Computed values

GeSi2O6 [No. 21], under biaxial strain of +3.6% in the (100) plane, other dimensions fixed | r2SCAN+SOC | calculated VBM–CBM gap 4.80 eV